A surface Zr atom (bonded to 6 O, and to Cl of the adsorbate; 1.6 Å below the adsorbate-free surface's top heavy atom) beside the adsorbed product of the step O-H* + O-HfCl3* → (O)2HfCl2* + HCl (earlier: HfCl4 binds at O-H and loses Cl as HCl) on (-111)-oriented monoclinic ZrO₂ after surface hydroxylation (4.5 × 10¹⁴ OH/cm² in bridging sites) (adsorption density 0.75 nm⁻²) was studied in PBEsol ΔSCF on r2SCAN+rVV10 geometries (remark: its lab check passed, but had no case like this; the product may have lower forms; less sure for a transition metal in a compound), where its ΔEB(Zr 3d5/2) relative to the substrate line equals -0.25 eV.